Calculated properties

GGA-PBEsol run on InGaAl2P4 in Cm finished: calculated energy gap = 1.39 eV
GGA-PBEsol run on CdZnSe2 in P-4m2 finished: K_0 = 58 GPa
PET-OMat-S (machine-learned potential) run on MnAuNiIn in P42/mmc finished: energy per atom referenced to the F-43m atomic arrangement = 16.86 meV/atom
HSE06@PBE run on GeSiO4 in Ima2, cell parameters taken from SnSiO4 finished: calculated energy gap = 4.68 eV
GGA-PBE run on Li4AgF5 in C2/m finished: CBM effective mass = 1.02 m_0
MACE-MPA-0 (machine-learned potential) run on InAl3O6 in Cm finished: Voigt–Reuss–Hill shear modulus = 56.93 GPa, Young's modulus E in the Hill approximation = 152.5 GPa, Voigt-Reuss-Hill Poisson ratio ν_VRH = 0.339, longitudinal sound speed in the polycrystalline material = 7.195 km/s, S-wave velocity of the polycrystalline material = 3.550 km/s, Debye temperature from elastic wave velocities = 538.1 K
r²SCAN run on ZrSiO4 in F-43m, biaxially strained by -1.5% in the (110) plane finished: lowest zone-center optical phonon frequency (negative if imaginary) = -60.60 cm^-1
PBEsol+D3(BJ) run on MgI2 in R-3m, biaxially strained by +1.5% in the (0001) plane (remark: without LO-TO splitting) finished: top zone-centre optical mode = 279 cm^-1
GGA-PBE run on La2Ni5Cu5 in Amm2, -3% biaxial strain in the (001) plane finished: calculated energy gap = 0.00 eV
GGA-PBEsol run on InGaN2 in R3m, uniaxial strain ε = +0.5% along [0001] finished: average volume per atom = 13.4 Å³/atom
r²SCAN run on SrSnO3 in Imma finished: volumetric mass density = 6.334 g/cm³, mean NN distance = 2.149 Å, a = 5.727 Å, length of lattice vector b = 8.065 Å, c = 5.774 Å, minimum distance from Sn to any other atom = 2.059 Å [experiment: SrSnO3 (orthorhombic, Pnma): density 6.56 g/cm³ (powder, X-ray density)]
LDA run on BiFe2SbO6 in Cm (remark: doubtful) finished: D(E) averaged from about 0.2 eV below to about 0.2 eV above E_F = 0.160 states/eV per atom, spin polarization P close to the Fermi level = -15.05 %
r²SCAN+D3(BJ) run on CdSiN2 in P-6m2, on the lattice of ZnSiN2 finished: D(E) averaged from about 0.2 eV below to about 0.2 eV above E_F = 0.339 states/eV per atom, mean magnitude of the group velocity on the Fermi surface = 5.629 10⁵ m/s
r²SCAN run on Hf3ZrO8 in P-4m2 finished: CBM effective mass = 1.07 m_0
GGA-PBEsol run on Hf2SnGeO8 in Cmmm, biaxially strained by +1% in the (001) plane finished: CBM effective mass = 0.33 m_0
GW (G₀W₀@PBE) run on AlGaN2 in P3m1, -1.5% uniaxial strain along [1-100] finished: calculated E_g (direct) = 4.030 eV